TASK on r²SCAN+rVV10 geometries run on a shorted capacitor of polar (Pca21) Hf0.5Zr0.5O2 (001) between Ti-ended TiN(111) electrodes, 8 cation planes thick, ordered alloy, rock-salt TiN strained to fit the film, abrupt single-domain model, polarization counted from cubic fluorite, with 1/6 O added for each outermost cation at its top interface, polarized away from the top interface (remark: the same calculation in HSE06 missed its lab check; the film became distorted at an interface) finished: electron injection barrier at the electrode to which the polarization points = 0.51 eV
HSE06 run on InGaZnO4 [P2/m], (Mg_Zn + Zn_Ga) complex, ordered cation arrangement, net magnetization 1 μB (q = 0), 0 μB (q = -1) finished: configuration-coordinate difference ΔQ between the q = 0 and q = -1 equilibrium geometries = 2.61 amu^½ Å, largest atom displacement on changing charge state, 0/-1 = 0.14 angstrom
RPBE on r²SCAN geometries run on ZrSi2 [Cmcm], vacancy-mediated migration of Sb, on Si's site, paired with a Si vacancy, axes c < a < b, rich limits from the pure elements or spontaneous vacancy formation, competing phases ignored (remark: the same calculation in r2SCAN missed its lab check; diffusion in real samples may be far faster) finished: activation energy for diffusion including vacancy formation in the zirconium-rich limit = 0.70 eV, activation energy for diffusion including vacancy formation in the silicon-rich limit = 1.52 eV
DD-RSH-CAM run on AlSb [F-43m], point defect Pt_i (remark: a lower state may be missing; spin-orbit coupling matters here, and is left out; may be too deep; less sure for a partly filled d or f shell; a charge may not be stable; this method missed its lab check) finished: (2−/0) level relative to the valence band maximum = 1.55 eV, (2−/0) level's depth below the conduction band minimum = 0.24 eV
r²SCAN+rVV10 run on polar orthorhombic (Pca21) ZrO2 with Sc on 12.5% of the cation sites and compensating vacancies on 3.12% of the O sites, (001) film at +2% biaxial strain, one quasi-random Zr28Sc4O62 cell, uniform polarization reversal with the polar and spacer layers swapping roles (remark: the polar phase is strongly distorted) finished: volume per cation at the transition state = 34.76 Å³, calculated E_gap (at the transition state) = 4.17 eV
optB88-vdW on rev-vdW-DF2 geometries run on bare Rh(111), ordered monolayer of the phosphonic acid C12H24F3O3P (R-PO(OH)2 → RPO3H* + ½ H2, R = 12,12,12-trifluorododecyl) (remark: not checked against measurements; a small difference, which magnifies errors) finished: differential reaction energy per molecule from 3.22 to 4.02 molecules/nm² (negative = favorable) = -3.2 eV, differential reaction energy per molecule from 4.02 to 4.60 molecules/nm² (negative = favorable) = -2.5 eV
PBEsol run on 3-atom Ti cluster on the clean buckled-dimer Ge(100)-p(2×2) surface, best structure found, including reacted configurations (remark: the same calculation in r2SCAN+rVV10 missed its lab check; an atom lies within the surface; it reacts with the surface, and a lower structure may well be missing) finished: energy per atom above the bulk-metal reference = -0.03 eV, E_b = (E_slab + n E_atom − E_cluster/slab)/n = 5.85 eV
r²SCAN molecular dynamics run on Si(100)-(2×1), with one H on each dimer atom, then modified (H replaced by Cl: 1.7 per nm²), recoil ejection of SiCl from the surface, kick along the outward normal to the group SiCl as a whole, which has 3 Si-Si bonds to the surface and whose Si lies 1.95 Å below the highest atom, 1.18 nm² cell at 0 K, one trajectory after a recoil of 10.16 eV finished: mag. moment on the SiCl (atomic spheres, 9.44 fs) = 0.00 μ_B, mag. moment on the SiCl (atomic spheres, 19.55 fs) = 0.00 μ_B, mag. moment on the SiCl (atomic spheres, 32.52 fs) = 0.00 μ_B, mag. moment on the SiCl (atomic spheres, 47.51 fs) = 0.00 μ_B, mag. moment on the SiCl (atomic spheres, 65.11 fs) = 0.00 μ_B, mag. moment on the SiCl (atomic spheres, 87.11 fs) = 0.00 μ_B
r²SCAN with a full core hole run on amorphous In-Ga-Zn oxide (In:Ga:Zn = 1:1:4), O atom (neighbours Ga at 1.90 Å (which has 4 O), Ga at 1.91 Å (4 O), Zn at 1.95 Å (4 O), Zn at 2.27 Å (4 O); 1.59 Å from the defect) at an O vacancy (charge +2; the missing O was bonded to 1 In, 1 Ga and 2 Zn; nearest metals Zn at 2.1 Å, Zn at 2.3 Å, Ga at 2.3 Å, In at 2.6 Å and Ga at 2.9 Å), 1 eV broadening, energy scale calibrated to ZnO's measured peak (remark: such values missed their lab check; a learned potential made the glass) finished: oxygen K-edge photoabsorption onset (defined by σ reaching 0.25 Mb) = 532.95 eV, center of gravity of the O K-edge absorption from 528 to 548 eV = 538.64 eV, O K-edge NEXAFS peak position (1st of 2) = 536.2 eV, hν at the 2nd of 2 O K-edge absorption maxima = 545.0 eV
B3LYP-D4/C-PCM run on second transition state in the aqueous cleavage of the Si-O bond of Si(CH2Cl)(CH3)2-OSiH3 (a cluster model of a silylated oxide or low-k film) by HF2⁻, 3 further explicit waters, etchant at 1 mol/L, associative path; at this point: Si-O breaks and H transfer finished: internuclear distance of the scissile Si–O bond to the leaving group = 1.968 angstrom, imaginary-mode frequency ν_i (magnitude) = 69 1/cm
harmonic transition-state theory on r²SCAN+rVV10//rev-vdW-DF2 run on the reaction SiHCl3* → SiHCl2* + Cl* on Si-terminated IrSi(011) (axes b < a < c) precovered with 7.6 Si per nm², 1.57 nm² cell (remark: the same calculation in rev-vdW-DF2 missed its lab check on clean surfaces' barriers; the saddle is mainly another motion than the bond's breaking) finished: 200 °C forward rate constant, log10(k/s⁻¹) = 7.9, 300 °C forward rate constant, log10(k/s⁻¹) = 8.6, 400 °C forward rate constant, log10(k/s⁻¹) = 9.2, log10 of the reactive sticking coefficient at 300 °C = -3.5
rev-vdW-DF2 run on bond cleavage in Si3H8* giving SiH3SiH2SiH2* + H* on Si-terminated C54-TiSi2(111) after preadsorption of 15.4 F atoms nm⁻², supercell area of 1.36 nm² (remark: this method missed its lab check on clean surfaces' barriers; the layer has a lower arrangement that the search missed; the surface itself rearranges; counts from the reactant's rearranged layer; may include a further rebuilding of the surface; it binds differently on the clean surface) finished: ΔE_TS relative to the clean surface (gas-phase reference for both) = 1.75 eV
RPBE//rev-vdW-DF2 run on the reaction CH3NC(CH3)N* → CH3CNCH3* + N* on Ni/Si-terminated NiSi(010) (axes b < a < c) (remark: not checked against measurements) finished: reaction energy at infinite separation of the adsorbed species = -0.34 eV
scalar-relativistic r²SCAN run on free pair of neutral lutetium and rhenium atoms, lowest electronic state found, classical scattering, repulsive part of the potential, Re projectile on a stationary Lu target, lab-frame energy (remark: not checked against measurements) finished: nuclear stopping cross section at 206 eV = 508 eV Å², nuclear stopping cross section at 619 eV = 1050 eV Å², nuclear stopping cross section at 2064 eV = 2150 eV Å², nuclear stopping cross section at 6193 eV = 3850 eV Å²
PBEsol run on Hf0.5Zr0.5O2 (polar orthorhombic Pca2₁) doped with Zn on 3.12% of the cation sublattice and charge-balanced by vacancies on 1.56% of O sites, biaxially strained (+2%) (001) film, single Zr16Hf15ZnO63 SQS, coherent polarization reversal, O-crossing path through Pbcm (cation planes traversed) (remark: the same calculation in r2SCAN+rVV10 missed its lab check; real films switch at far lower fields) finished: intrinsic coercive field from the maximum slope of the switching path, forward = 15.0 MV/cm, intrinsic coercive field for backward switching, from the steepest slope of the energy path = 15.0 MV/cm
r²SCAN+rVV10 run on Ru(10-10) with a terrace Cl density of 1.1 per nm², etch step *RuO2Cl + *Cl → RuO2Cl2(g) (the Ru is an adatom, and takes Cl from the terrace), 0.92 nm² supercell (remark: not checked against measurements; r2SCAN+rVV10's magnetism here may be an artefact) finished: activation barrier = 0.55 eV, reverse barrier from the adsorbed products = 0.17 eV, overall activation barrier including product desorption (maximum energy increase from any state to a subsequent one) = 8.20 eV